First-principles data

1. wurtzite GaN with Si on 6.25% of the cation sites and compensating vacancies on 2.08% of the cation sites, stress-free, one quasi-random Ga44Si3N48 cell: r2SCAN+rVV10 (remark: not checked against measurements) electromechanical coupling kt² 1.8 %
2. wurtzite Al0.67Sc0.33N with 18.8% Zn on the cation sublattice compensated by V_N on 6.25% of N sites, 0 GPa, Al23Sc16Zn9N45 quasirandom supercell, single configuration: DFT-r2SCAN (remark: the same calculation in r2SCAN+rVV10 missed its lab check) electromechanical coupling kt² 20.6 %